First-principles data

Formula	Case	Theory	Result
bare bixbyite In2O3(111)	recoil ejection of O from the surface, PKA: outermost O, 3 O-In bonds to the surface, recoil energy 7.03 eV at polar angle 25° from the outward normal, random unblocked azimuth, 1.78 nm² cell, 0 K, single MD trajectory	r2SCAN molecular dynamics	attractive force drawing O back to the surface after 7.05 fs 3.64 eV/Å; attractive force drawing O back to the surface after 14.23 fs 4.25 eV/Å; attractive force drawing O back to the surface after 25.15 fs 1.80 eV/Å; attractive force drawing O back to the surface after 38.99 fs 0.97 eV/Å; attractive force drawing O back to the surface after 58.45 fs 0.29 eV/Å
hydroxylated monoclinic HfO2 (-111) with terminal and bridging OH densities of 2.3 and 2.3 nm⁻²	recoil ejection of O from the surface, 10.97 eV O recoil perpendicular to and away from the surface, site 1.75 Å below the outermost atom, 3 O–Hf surface bonds, cell area 1.31 nm², 0 K, one run	r2SCAN molecular dynamics	attractive force drawing O back to the surface after 54.88 fs 0.51 eV/Å; attractive force drawing O back to the surface after 66.88 fs 0.24 eV/Å